| Compound | Space group | Case | Method | Remark | Result | observed |
|---|---|---|---|---|---|---|
| NbW3 | No. 63 | - | DFT (r2SCAN) | - | magnetic moment 0.00 Bohr magnetons per atom | - |
| Sb2TbY | No. 123 | - | DFT (r2SCAN) | 4f levels left out | calculated band gap 0.00 eV | - |
| HfO4Pb2 | No. 135 | - | a calculation of effective masses (r2SCAN on HSE06's structure, without spin-orbit coupling) | - | electron effective mass for density of states calculations 0.60 m0; density of states effective mass of holes m_dh 3.04 m0; average hole effective mass 1.33 m0; minimum energy separation to the next conduction band for states near the CBM 0.66 eV; effective electron mass m_n* in the direction of lowest mass 0.31 m0; largest principal value of the conduction-band effective mass tensor 0.86 m0 | - |
| RhScTe | No. 186 | - | hybrid DFT (HSE06) | - | calculated band gap 0.06 eV | - |
| ordered Mg0.25Zn0.75O | No. 221 | ion: O, by: vacancy, directions: 3 | HSE06 (on a learned potential's structures, which DFT didn't relax again where its forces were small, with any size correction from that potential's own relaxations, and in HSE06's lattice) | here with no correction for the supercell's size | HSE06 migration energy for three-dimensional vacancy-mediated O diffusion 1.78 eV | - |
| TlErZnS3 | R3m | - | hybrid DFT (HSE06) | 4f levels left out | calculated band gap 2.09 eV | - |
| Ag7Ga6Te13 | No. 5 | - | DFT (r2SCAN) | - | density of states at the Fermi level 0.24 per eV per atom | - |
| ILaO4W | No. 7 | - | r2SCAN+U | - | elastic shear modulus 32 GPa; Young's modulus 83 GPa | - |
| FeMg2N6Ti3 | No. 11 | - | DFT (r2SCAN) | - | magnetic moment 0.00 Bohr magnetons per atom | - |
| Co5CuSe8(310) | No. 216 | - | RPBE | - | H adsorption energy (RPBE) -0.02 eV | - |
| CuCdGeO4 | P4122 | - | r2SCANh | - | calculated smallest direct gap 2.15 eV; mass density 6.52 g/cm³; formation energy with respect to competing phases 52 meV/atom | - |
| YAP (yttrium orthoaluminate) | - | - | hybrid DFT (HSE06) | - | calculated smallest direct gap 7.46 eV; mass density 5.37 g/cm³; formation energy with respect to competing phases 7 meV/atom | density = 5.37 g/cm³ (perovskite, single crystal) |